Calculated properties

Crystal & Symmetry & System & Theory & Electronic density of states near the Fermi level (within about 0.4 eV) [states/eV per atom] & Direction-averaged in-plane stress σip (positive for tension) [GPa] \\
\hline
trigonal ZrVN2 & P3m1 & (0001) plane strained biaxially by +2% & DFT (r2SCAN) & 0.586 & 8.214 \\